TaCu3S2Te2 (Cmm2, No. 35), ε_[010] = -1.5%, uniaxial by DFT (PBEsol) => volume per atom 22.3 Å^3/atom
AuNi4Sc (F-43m, No. 216), ε_[111] = +2.4%, uniaxial by r2SCAN+SOC => volume per atom 13.0 Å^3/atom